When VMnCoSi [F-43m] is calculated with PBEsol+DMFT, the maximum dynamically screened moment of a d shell in the paramagnetic state is 0.493 μB and the maximum equal-time d-shell moment is 1.833 μB. We ran HSE06 on Ti2NbPd8 [C2/m] (remark: doubtful: it includes the strain energy of another functional's geometry) and found that its formation energy per atom is -0.66 eV atom⁻¹. When the (1 0 0) surface of ScZr2Zn5 [I4/mmm] (film thickness 4.4 Å) is calculated with HISS (remark: doubtful: it includes the strain energy of another functional's geometry), the surface formation energy is 1.58 J m⁻². When the (1 0 0) surface of BaRuZnP [P4/nmm] (film thickness 7.9 Å) is calculated with HSE06, the calculated E_gap is 0.00 eV.